Simulation summary

Cs$_2$GeCl$_4$(100) surface (space group Pnma, #62)
functional: r2SCAN+rVV10
surface energy: 0.21 J/m2